First-principles data

According to DFT-r2SCAN, cubic SrF2 in Fm-3m (started as Pnma) (remark: doubtful: a label or description may not fit the structure that was computed) has a relative energy (fluorite-type polymorph taken as zero) of -0.09 meV atom⁻¹.
In experiments on CaF2 (Fm-3m), the Poisson's ratio is 0.283 (298 K, adiabatic, Hill average of single-crystal elastic constants, ultrasonic), the longitudinal speed of sound is 6.674 km/s (fluorite, 295.5 K, Hill average of single-crystal constants, pulse ultrasonic), the transverse speed of sound is 3.67 km/s (295.5 K, Hill average of single-crystal constants) and the Debye temperature is 474 K (representative value). At the DFT-PBEsol level, CaF2 in Fm-3m (started as Immm) shows a relative energy (fluorite-type polymorph taken as zero) of 0.000 meV atom⁻¹, a Poisson's ratio (Hill) of 0.291, a polycrystalline P-wave velocity of 6.626 km s⁻¹, a polycrystalline transverse sound velocity of 3.599 km s⁻¹ and an elastic Debye temperature θD of 505.0 K.
At the DFT (LDA) level, BaF2 in P63/mmc (remark: doubtful: it includes the strain energy of another functional's geometry) shows a relative energy (fluorite-type polymorph taken as zero) of 92.07 meV atom⁻¹.
At the PET-OMAD-S (machine-learned potential) level, PbF2 in P42/mnm shows a relative energy (fluorite-type polymorph taken as zero) of 68.62 meV atom⁻¹.